Relaxed structures from a DFT study of these cases:
- the Σ43 (335)[1-10] symmetric tilt grain boundary in fcc Cu; pulled along its normal at 0 K with the lateral lattice held, 44-site bicrystal 2.5 Å across at its narrowest with boundaries 12 Å apart
- a perfect crystal of fcc Cu; pulled normal to (335) at 0 K with the lateral lattice held and no shear, in its smallest cell

They can include metastable forms, forms that only their symmetry keeps from distorting, and reference structures, such as a clean host or a free molecule. Many lattices were held, and may come from another functional. Learned potentials proposed many of the starting structures, and made any amorphous part.

A periodic cell (44 Cu atoms), relaxed in RPBE with the lattice held, which leaves a tensile stress of 10.2 GPa along z:
44
Lattice="2.6022 0 0 -1.3011 8.5319 0 0 0 27.1509" pbc="T T T"
Cu -0.002 4.291 0.92
Cu 1.298 2.06 1.445
Cu 1.298 8.436 2.222
Cu -0.004 6.236 2.714
Cu 1.296 4.03 3.267
Cu -0.005 1.851 3.912
Cu -0.004 8.167 4.541
Cu 1.296 5.959 5.095
Cu -0.003 3.768 5.693
Cu 1.298 1.57 6.299
Cu 1.298 7.896 6.908
Cu -0.004 5.701 7.494
Cu 1.297 3.507 8.084
Cu -0.003 1.298 8.681
Cu -0.003 7.63 9.291
Cu 1.3 5.431 9.914
Cu -0.001 3.235 10.438
Cu 1.297 1.053 11.081
Cu 1.295 7.343 11.672
Cu -0.007 5.097 12.337
Cu -0.006 2.474 12.991
Cu 1.295 0.191 13.543
Cu 1.295 4.23 14.495
Cu -0.005 6.461 15.022
Cu -0.005 0.087 15.797
Cu 1.299 2.285 16.292
Cu -0.003 4.489 16.844
Cu 1.299 6.669 17.489
Cu 1.296 0.355 18.118
Cu -0.005 2.563 18.672
Cu 1.296 4.754 19.27
Cu -0.005 6.951 19.875
Cu -0.005 0.627 20.484
Cu 1.296 2.821 21.071
Cu -0.005 5.015 21.66
Cu 1.297 7.225 22.258
Cu 1.297 0.892 22.867
Cu -0.004 3.092 23.491
Cu 1.297 5.287 24.015
Cu -0.002 7.469 24.657
Cu -0.001 1.18 25.248
Cu 1.302 3.426 25.913
Cu 1.299 6.05 26.57
Cu -0.001 8.332 27.119

A periodic cell (44 Cu atoms), relaxed in RPBE with the lattice held, which leaves a tensile stress of 12.2 GPa along z:
44
Lattice="2.6022 0 0 -1.3011 8.5319 0 0 0 27.8981" pbc="T T T"
Cu -0.005 4.347 0.935
Cu 1.296 2.101 1.575
Cu 1.295 8.446 2.273
Cu -0.008 6.249 2.884
Cu 1.294 4.043 3.369
Cu -0.008 1.852 4.044
Cu -0.007 8.17 4.675
Cu 1.293 5.949 5.267
Cu -0.008 3.751 5.861
Cu 1.294 1.549 6.477
Cu 1.294 7.871 7.096
Cu -0.007 5.669 7.7
Cu 1.294 3.468 8.297
Cu -0.007 1.253 8.909
Cu -0.007 7.583 9.527
Cu 1.296 5.374 10.162
Cu -0.005 3.17 10.688
Cu 1.294 0.987 11.373
Cu 1.293 7.275 11.942
Cu -0.008 5.015 12.64
Cu -0.007 2.422 13.281
Cu 1.295 0.098 13.889
Cu 1.295 4.181 14.884
Cu -0.006 6.427 15.529
Cu -0.005 0.082 16.222
Cu 1.298 2.278 16.835
Cu -0.004 4.485 17.321
Cu 1.299 6.675 17.996
Cu 1.298 0.357 18.626
Cu -0.003 2.577 19.219
Cu 1.297 4.775 19.813
Cu -0.005 6.976 20.427
Cu -0.006 0.655 21.047
Cu 1.295 2.856 21.65
Cu -0.006 5.058 22.249
Cu 1.295 7.273 22.86
Cu 1.295 0.942 23.478
Cu -0.007 3.15 24.114
Cu 1.294 5.354 24.64
Cu -0.004 7.538 25.323
Cu -0.004 1.249 25.893
Cu 1.298 3.508 26.592
Cu 1.297 6.104 27.231
Cu -0.005 8.427 27.839

A periodic cell (44 Cu atoms), relaxed in RPBE with the lattice held, which leaves a tensile stress of 13.8 GPa along z:
44
Lattice="2.6022 0 0 -1.3011 8.5319 0 0 0 28.6454" pbc="T T T"
Cu -0.009 4.361 0.931
Cu 1.292 2.117 1.717
Cu 1.29 8.448 2.339
Cu -0.012 6.259 3.048
Cu 1.288 4.048 3.481
Cu -0.012 1.85 4.184
Cu -0.01 8.168 4.826
Cu 1.289 5.935 5.438
Cu -0.011 3.733 6.038
Cu 1.291 1.529 6.659
Cu 1.291 7.844 7.288
Cu -0.008 5.64 7.906
Cu 1.293 3.432 8.513
Cu -0.009 1.21 9.13
Cu -0.007 7.542 9.766
Cu 1.295 5.327 10.408
Cu -0.006 3.111 10.93
Cu 1.293 0.933 11.664
Cu 1.294 7.224 12.217
Cu -0.005 4.943 12.909
Cu -0.008 2.387 13.567
Cu 1.296 0.038 14.244
Cu 1.297 4.165 15.25
Cu -0.004 6.406 16.047
Cu -0.004 0.077 16.664
Cu 1.299 2.267 17.378
Cu -0.003 4.476 17.81
Cu 1.3 6.675 18.511
Cu 1.299 0.356 19.153
Cu -0.003 2.589 19.766
Cu 1.297 4.791 20.365
Cu -0.004 6.996 20.984
Cu -0.005 0.679 21.615
Cu 1.296 2.882 22.232
Cu -0.008 5.091 22.838
Cu 1.292 7.313 23.457
Cu 1.291 0.981 24.093
Cu -0.009 3.197 24.735
Cu 1.293 5.411 25.257
Cu -0.009 7.59 25.99
Cu -0.009 1.299 26.542
Cu 1.293 3.578 27.237
Cu 1.293 6.136 27.894
Cu -0.011 8.487 28.568

A periodic cell (44 Cu atoms), relaxed in RPBE with the lattice held, which leaves a tensile stress of 14.3 GPa along z:
44
Lattice="2.6022 0 0 -1.3011 8.5319 0 0 0 29.019" pbc="T T T"
Cu -0.013 4.335 0.882
Cu 1.288 2.135 1.807
Cu 1.288 8.455 2.387
Cu -0.014 6.275 3.155
Cu 1.287 4.06 3.566
Cu -0.014 1.858 4.266
Cu -0.014 8.18 4.919
Cu 1.288 5.94 5.538
Cu -0.014 3.736 6.138
Cu 1.289 1.53 6.758
Cu 1.289 7.846 7.392
Cu -0.011 5.641 8.017
Cu 1.292 3.429 8.621
Cu -0.009 1.205 9.243
Cu -0.009 7.539 9.889
Cu 1.293 5.321 10.53
Cu -0.008 3.1 11.046
Cu 1.292 0.926 11.806
Cu 1.294 7.219 12.353
Cu -0.005 4.929 13.024
Cu -0.01 2.386 13.703
Cu 1.292 0.038 14.423
Cu 1.294 4.181 15.394
Cu -0.008 6.381 16.315
Cu -0.009 0.06 16.896
Cu 1.293 2.242 17.662
Cu -0.009 4.456 18.076
Cu 1.293 6.657 18.776
Cu 1.292 0.335 19.427
Cu -0.009 2.574 20.047
Cu 1.292 4.779 20.646
Cu -0.01 6.984 21.265
Cu -0.011 0.667 21.901
Cu 1.289 2.874 22.527
Cu -0.013 5.087 23.13
Cu 1.288 7.311 23.752
Cu 1.287 0.975 24.398
Cu -0.014 3.194 25.039
Cu 1.288 5.417 25.554
Cu -0.012 7.589 26.316
Cu -0.013 1.297 26.862
Cu 1.286 3.586 27.532
Cu 1.289 6.13 28.212
Cu -0.013 8.478 28.932

A periodic cell (1 Cu atom), relaxed in r2SCAN with the lattice held, which leaves a tensile stress of 0.9 GPa along z:
1
Lattice="2.5334 0 0 -1.2667 2.1249 -0.5464 -1.2667 -0.1932 2.1855" pbc="T T T"
Cu 0 0 0

A periodic cell (1 Cu atom), relaxed in r2SCAN with the lattice held, which leaves a tensile stress of 7.6 GPa along z:
1
Lattice="2.5334 0 0 -1.2667 2.1249 -0.5628 -1.2667 -0.1932 2.2511" pbc="T T T"
Cu 0 0 0

A periodic cell (1 Cu atom), relaxed in r2SCAN with the lattice held, which leaves a tensile stress of 12.9 GPa along z:
1
Lattice="2.5334 0 0 -1.2667 2.1249 -0.5792 -1.2667 -0.1932 2.3166" pbc="T T T"
Cu 0 0 0

A periodic cell (1 Cu atom), relaxed in r2SCAN with the lattice held, which leaves a tensile stress of 17.1 GPa along z:
1
Lattice="2.5334 0 0 -1.2667 2.1249 -0.5955 -1.2667 -0.1932 2.3822" pbc="T T T"
Cu 0 0 0

A periodic cell (1 Cu atom), relaxed in r2SCAN with the lattice held, which leaves a tensile stress of 20.2 GPa along z:
1
Lattice="2.5334 0 0 -1.2667 2.1249 -0.6119 -1.2667 -0.1932 2.4477" pbc="T T T"
Cu 0 0 0

A periodic cell (1 Cu atom), relaxed in r2SCAN with the lattice held, which leaves a tensile stress of 22.4 GPa along z:
1
Lattice="2.5334 0 0 -1.2667 2.1249 -0.6283 -1.2667 -0.1932 2.5133" pbc="T T T"
Cu 0 0 0

A periodic cell (1 Cu atom), relaxed in r2SCAN with the lattice held, which leaves a tensile stress of 23.7 GPa along z:
1
Lattice="2.5334 0 0 -1.2667 2.1249 -0.6447 -1.2667 -0.1932 2.5789" pbc="T T T"
Cu 0 0 0

A periodic cell (1 Cu atom), relaxed in r2SCAN with the lattice held, which leaves a tensile stress of 24.2 GPa along z:
1
Lattice="2.5334 0 0 -1.2667 2.1249 -0.6611 -1.2667 -0.1932 2.6444" pbc="T T T"
Cu 0 0 0

A periodic cell (1 Cu atom), relaxed in r2SCAN with the lattice held, which leaves a tensile stress of 24.1 GPa along z:
1
Lattice="2.5334 0 0 -1.2667 2.1249 -0.6775 -1.2667 -0.1932 2.71" pbc="T T T"
Cu 0 0 0

A periodic cell (1 Cu atom), relaxed in r2SCAN with the lattice held, which leaves a tensile stress of 23.7 GPa along z:
1
Lattice="2.5334 0 0 -1.2667 2.1249 -0.6939 -1.2667 -0.1932 2.7756" pbc="T T T"
Cu 0 0 0

A periodic cell (1 Cu atom), relaxed in r2SCAN with the lattice held, which leaves a tensile stress of 23.0 GPa along z:
1
Lattice="2.5334 0 0 -1.2667 2.1249 -0.7103 -1.2667 -0.1932 2.8411" pbc="T T T"
Cu 0 0 0

A periodic cell (1 Cu atom), relaxed in r2SCAN with the lattice held, which leaves a tensile stress of 24.2 GPa along z:
1
Lattice="2.5334 0 0 -1.2667 2.1249 -0.6734 -1.2667 -0.1932 2.6936" pbc="T T T"
Cu 0 0 0

A periodic cell (1 Cu atom), relaxed in PBEsol with the lattice held, which leaves a tensile stress of 0.9 GPa along z:
1
Lattice="2.5238 0 0 -1.2619 2.1168 -0.5443 -1.2619 -0.1924 2.1772" pbc="T T T"
Cu 0 0 0

A periodic cell (1 Cu atom), relaxed in PBEsol with the lattice held, which leaves a tensile stress of 7.8 GPa along z:
1
Lattice="2.5238 0 0 -1.2619 2.1168 -0.5606 -1.2619 -0.1924 2.2425" pbc="T T T"
Cu 0 0 0

A periodic cell (1 Cu atom), relaxed in PBEsol with the lattice held, which leaves a tensile stress of 13.3 GPa along z:
1
Lattice="2.5238 0 0 -1.2619 2.1168 -0.577 -1.2619 -0.1924 2.3078" pbc="T T T"
Cu 0 0 0

A periodic cell (1 Cu atom), relaxed in PBEsol with the lattice held, which leaves a tensile stress of 17.5 GPa along z:
1
Lattice="2.5238 0 0 -1.2619 2.1168 -0.5933 -1.2619 -0.1924 2.3731" pbc="T T T"
Cu 0 0 0

A periodic cell (1 Cu atom), relaxed in PBEsol with the lattice held, which leaves a tensile stress of 20.7 GPa along z:
1
Lattice="2.5238 0 0 -1.2619 2.1168 -0.6096 -1.2619 -0.1924 2.4385" pbc="T T T"
Cu 0 0 0

A periodic cell (1 Cu atom), relaxed in PBEsol with the lattice held, which leaves a tensile stress of 23.0 GPa along z:
1
Lattice="2.5238 0 0 -1.2619 2.1168 -0.6259 -1.2619 -0.1924 2.5038" pbc="T T T"
Cu 0 0 0

A periodic cell (1 Cu atom), relaxed in PBEsol with the lattice held, which leaves a tensile stress of 24.5 GPa along z:
1
Lattice="2.5238 0 0 -1.2619 2.1168 -0.6423 -1.2619 -0.1924 2.5691" pbc="T T T"
Cu 0 0 0

A periodic cell (1 Cu atom), relaxed in PBEsol with the lattice held, which leaves a tensile stress of 25.1 GPa along z:
1
Lattice="2.5238 0 0 -1.2619 2.1168 -0.6586 -1.2619 -0.1924 2.6344" pbc="T T T"
Cu 0 0 0

A periodic cell (1 Cu atom), relaxed in PBEsol with the lattice held, which leaves a tensile stress of 25.0 GPa along z:
1
Lattice="2.5238 0 0 -1.2619 2.1168 -0.6913 -1.2619 -0.1924 2.765" pbc="T T T"
Cu 0 0 0

A periodic cell (1 Cu atom), relaxed in PBEsol with the lattice held, which leaves a tensile stress of 24.5 GPa along z:
1
Lattice="2.5238 0 0 -1.2619 2.1168 -0.7076 -1.2619 -0.1924 2.8304" pbc="T T T"
Cu 0 0 0

A periodic cell (1 Cu atom), relaxed in PBEsol with the lattice held, which leaves a tensile stress of 23.8 GPa along z:
1
Lattice="2.5238 0 0 -1.2619 2.1168 -0.7239 -1.2619 -0.1924 2.8957" pbc="T T T"
Cu 0 0 0

A periodic cell (1 Cu atom), relaxed in PBEsol with the lattice held, which leaves a tensile stress of 25.1 GPa along z:
1
Lattice="2.5238 0 0 -1.2619 2.1168 -0.6831 -1.2619 -0.1924 2.7324" pbc="T T T"
Cu 0 0 0

A periodic cell (1 Cu atom), relaxed in PBEsol with the lattice held, which leaves a tensile stress of 25.2 GPa along z:
1
Lattice="2.5238 0 0 -1.2619 2.1168 -0.679 -1.2619 -0.1924 2.7161" pbc="T T T"
Cu 0 0 0

A periodic cell (1 Cu atom), relaxed in RPBE with the lattice held, which leaves a tensile stress of 0.8 GPa along z:
1
Lattice="2.6022 0 0 -1.3011 2.1826 -0.5612 -1.3011 -0.1984 2.2448" pbc="T T T"
Cu 0 0 0

A periodic cell (1 Cu atom), relaxed in RPBE with the lattice held, which leaves a tensile stress of 5.9 GPa along z:
1
Lattice="2.6022 0 0 -1.3011 2.1826 -0.578 -1.3011 -0.1984 2.3122" pbc="T T T"
Cu 0 0 0

A periodic cell (1 Cu atom), relaxed in RPBE with the lattice held, which leaves a tensile stress of 9.9 GPa along z:
1
Lattice="2.6022 0 0 -1.3011 2.1826 -0.5949 -1.3011 -0.1984 2.3795" pbc="T T T"
Cu 0 0 0

A periodic cell (1 Cu atom), relaxed in RPBE with the lattice held, which leaves a tensile stress of 13.1 GPa along z:
1
Lattice="2.6022 0 0 -1.3011 2.1826 -0.6117 -1.3011 -0.1984 2.4469" pbc="T T T"
Cu 0 0 0

A periodic cell (1 Cu atom), relaxed in RPBE with the lattice held, which leaves a tensile stress of 15.4 GPa along z:
1
Lattice="2.6022 0 0 -1.3011 2.1826 -0.6285 -1.3011 -0.1984 2.5142" pbc="T T T"
Cu 0 0 0

A periodic cell (1 Cu atom), relaxed in RPBE with the lattice held, which leaves a tensile stress of 17.1 GPa along z:
1
Lattice="2.6022 0 0 -1.3011 2.1826 -0.6454 -1.3011 -0.1984 2.5815" pbc="T T T"
Cu 0 0 0

A periodic cell (1 Cu atom), relaxed in RPBE with the lattice held, which leaves a tensile stress of 18.1 GPa along z:
1
Lattice="2.6022 0 0 -1.3011 2.1826 -0.6622 -1.3011 -0.1984 2.6489" pbc="T T T"
Cu 0 0 0

A periodic cell (1 Cu atom), relaxed in RPBE with the lattice held, which leaves a tensile stress of 18.5 GPa along z:
1
Lattice="2.6022 0 0 -1.3011 2.1826 -0.6791 -1.3011 -0.1984 2.7162" pbc="T T T"
Cu 0 0 0

A periodic cell (1 Cu atom), relaxed in RPBE with the lattice held, which leaves a tensile stress of 18.4 GPa along z:
1
Lattice="2.6022 0 0 -1.3011 2.1826 -0.6959 -1.3011 -0.1984 2.7836" pbc="T T T"
Cu 0 0 0

A periodic cell (1 Cu atom), relaxed in RPBE with the lattice held, which leaves a tensile stress of 18.1 GPa along z:
1
Lattice="2.6022 0 0 -1.3011 2.1826 -0.7127 -1.3011 -0.1984 2.8509" pbc="T T T"
Cu 0 0 0

A periodic cell (1 Cu atom), relaxed in RPBE with the lattice held, which leaves a tensile stress of 17.6 GPa along z:
1
Lattice="2.6022 0 0 -1.3011 2.1826 -0.7296 -1.3011 -0.1984 2.9183" pbc="T T T"
Cu 0 0 0

A periodic cell (1 Cu atom), relaxed in RPBE with the lattice held, which leaves a tensile stress of 18.5 GPa along z:
1
Lattice="2.6022 0 0 -1.3011 2.1826 -0.6917 -1.3011 -0.1984 2.7667" pbc="T T T"
Cu 0 0 0
